Simulation summary

An As-for-N substitution (As$_{\mathrm{N}}$) in 2H-aluminum nitride (net magnetization 2 μB (q = +2), 1 μB (q = +1)) was studied in DFT (r2SCAN) (remark: the spin is unsure; such values missed their lab check), where its reorganization energy in charge state +2, from the optimized geometry of charge state +1 equals 0.54 eV, its Huang–Rhys factor on the q = +2 potential energy surface, starting from the q = +1 structure equals 11, its effective mode energy in charge state +2, one-dimensional +2/+1 configuration coordinate equals 37 meV, its reorganization energy in charge state +1, from the optimized geometry of charge state +2 equals 0.63 eV, its Huang–Rhys factor on the q = +1 potential energy surface, starting from the q = +2 structure equals 13 and its effective mode energy in charge state +1, one-dimensional +2/+1 configuration coordinate equals 40 meV. A Cr-for-Ge substitution (Cr$_{\mathrm{Ge}}$) in zinc-blende Ge$_{0.5}$Si$_{0.5}$ was studied in hybrid DFT (HSE06) (remark: unreliable, as a larger cell changes the relaxation energy greatly; this method missed its lab check on levels), where its Franck–Condon shift for hole capture at charge -1 equals 0.20 eV. Interstitial N (N$_{\mathrm{i}}$) in α-alumina (net magnetization 1 μB (q = +2), 2 μB (q = +1)) was studied in hybrid DFT (HSE06) (remark: the same atoms are lower as another defect; such values missed their lab check), where its reorganization energy in charge state +2, from the optimized geometry of charge state +1 equals 2.41 eV. Within DFT (r2SCAN), the vacancy–Ca complex (Vac$_{\mathrm{Ga}}$–Ca$_{\mathrm{Ga}}$) in wurtzite gallium nitride (net magnetization 1 μB (q = -1), 2 μB (q = -2), metastable geometry for q = -2) (remark: one charge is never the lowest (negative U); the pair isn't bound at some charges; one charge would lose its carrier to a band; from an extrapolated curve; such values missed their lab check) is found to have a reorganization energy in charge state -2, from the optimized geometry of charge state -1 of 0.95 eV and a Huang–Rhys factor on the q = -2 potential energy surface, starting from the q = -1 structure of 32.